First-principles data

Q: What does r²SCAN+rVV10 give for C8H5ClIN3 (space group Pna21)?
A: The volume is 12.9 Å³ per atom.

Q: What does r2SCAN give for Ba4Rh3Cu (space group Pmm2)?
A: The volume is 30.2 Å³ per atom.

Task: estimate the r2SCAN result for FeNiAu (space group Imm2).
Answer: volume 13.5 Å³ per atom

Q: What does r2SCAN give for Li3Sr2NbN4 (space group Pnnm)?
A: The volume is 13.6 Å³ per atom.

Q: What does r2SCAN give for Cs2NaAgF6 (space group Fm-3m)?
A: The volume is 17.3 Å³ per atom.

Task: estimate the r2SCAN result for VFeCo4Ga2 (space group R-3m).
Answer: volume 11.7 Å³ per atom

Task: estimate the r2SCAN result for BaMoCoP2 (space group I-4m2).
Answer: volume 19.9 Å³ per atom

Task: estimate the r2SCAN result for La2TaMoN5 (space group P21).
Answer: volume 14.3 Å³ per atom

Q: What does r2SCAN give for La6Mg23Ir (space group Fm-3m)?
A: The volume is 26.2 Å³ per atom.

Task: estimate the r2SCAN result for NaCa2RuO6 (space group P21/c).
Answer: volume 12.2 Å³ per atom

Q: What does r2SCAN give for La3Co7Pd2 (space group R-3m)?
A: The volume is 16.6 Å³ per atom.

Task: estimate the r²SCAN+rVV10 result for Ba5As2O2 (space group Ima2).
Answer: volume 31.7 Å³ per atom

Q: What does r2SCAN give for Ba3AlN3 (space group P21/c)?
A: The volume is 19.7 Å³ per atom.

Task: estimate the r2SCAN result for LaCu2AlGe (space group P4/nmm).
Answer: volume 18.3 Å³ per atom

Q: What does r2SCAN give for VWP2 (space group P-3m1)?
A: The volume is 13.8 Å³ per atom.

Q: What does r²SCAN+rVV10 give for CaLaSe2 (space group P4/mmm)?
A: The volume is 27.1 Å³ per atom.